First-principles data

* C_N in the TiN(001)/m-HfO₂(010)/TiN(001) stack with 3.7 excess O per nm², in the electrode's outer plane at interface 1, at a site bonded to 5 Ti, 9.4×10¹³ per cm²: LAK (remark: one site in one model; only its sign was checked against measurements) shift of the electron barrier (positive if the effective work function rises) 0.00 eV